| Compound | Symmetry | Case | Theory | Remark | Result | measured |
|---|---|---|---|---|---|---|
| body-centered tetragonal ZnO | - | - | PBE | doubtful | average electronic part of the relative permittivity 5.458 | ZnO (P63mc): electronic permittivity = 3.73 |
| vacancy-ordered double perovskite Rb2TiCl6 | Fm-3m | - | PET-OMat-S (machine-learned potential) | without LO-TO splitting | highest-frequency Γ mode without LO–TO splitting 314 cm⁻¹ | - |
| Ba3Fe2WO9 | P63mc, #186 | - | PBE+U | - | unit-cell parameter a 5.828 Å; lattice constant c 14.33 Å | - |
| BaPbV2O6 | P-6m2 | - | PBE | - | crystal density 6.628 g/cm³; average nearest-neighbour interatomic distance 2.130 Å; unit-cell parameter a 5.782 Å; lattice constant c 4.694 Å; avg. NN distance at the Pb site (12 neighbors) 2.918 Å | - |
| RbK5Br6 | C2/m, #12 | on the lattice of RbK5Cl6 | r2SCAN | - | theoretical lowest direct band-gap energy E_dir 5.447 eV | - |
| Sn2CO6 | C222, #21 | at 12 GPa | PBE | - | theoretical lowest direct band-gap energy E_dir 1.411 eV | - |
| SnGeO4 | Cmmm, #65 | +3% uniaxial strain along [100] | rigid-ion Morse (force field) | - | wavenumber of the lowest-lying optical phonon at the Brillouin zone centre (negative if imaginary) 181.2 cm⁻¹ | - |
| Ga3ScO6 | R-3, #148 | R-3 order with 50% unlike pairs | r2SCAN+D3(BJ) | - | relative energy vs. R3 ordering 4.711 meV per atom | - |
| Au4C3 | R-3m, #166 | - | PET-MAD-S 1.6 (machine-learned potential) | doubtful: it relaxed to a cell whose proportions differ from the given one's by over 8% | wavenumber of the lowest-lying optical phonon at the Brillouin zone centre (negative if imaginary) -219.4 cm⁻¹ | - |
| MgGeO3 | R32, #155 | - | MACE-MPA-0 (machine-learned potential) | - | heat of formation -2.22 eV per atom | MgGeO3 (phase not stated): formation enthalpy = -1208.3 kJ/mol (298 K) |
| Nb4AsP3 | Cm, #8 | - | PET-MAD-S 1.6 (machine-learned potential) | - | heat of formation -1.03 eV per atom | - |
| Sn4Ge2HfSiO16 | Fmmm | +3.6% shear strain between [001] and [010] | r2SCAN | - | electron effective mass m* 0.27 m_0 | - |
| AuFeO2 | C2/m, #12 | - | PBEsol | - | avg. NN distance at the Fe site (6 neighbors) 2.001 Å | - |
| SiSBr2 | C2/m, #12 | - | vdW-DF | - | heat of formation -0.30 eV per atom | - |
| Ti3WSi8 | Cm | - | PET-OMat-S (machine-learned potential) | - | heat of formation -0.41 eV per atom | - |
| B4P3N | P-43m, #215 | - | SevenNet-l3i5 (machine-learned potential) | - | heat of formation -0.30 eV per atom | - |